Task: estimate the B2GP-PLYP-D3(BJ)//ωB97X-D3(BJ) result for the gas-phase dissociation TaCl3(OH) → TaCl2(OH) + Cl (remark: not checked against measurements; a ground state's spin is unsure).
Answer: bond dissociation energy at 0 K 4.31 eV

Task: estimate the CCSD(T)//ωB97X-D3(BJ) result for the gas-phase bond fission of SnH₃F yielding SnH₃ + F (remark: not checked against measurements).
Answer: bond dissociation energy at 0 K 5.05 eV